Simulation summary

- AsBi2Sb3Se4Te5, two-dimensional (2D) nanosheet: GGA-PBE (remark: doubtful: it includes the strain energy of another functional's geometry) E_mix (reference: Bi3Sb3Se4Te5 and As3Sb3Se4Te5 sheets of the same type) 8.349 meV atom⁻¹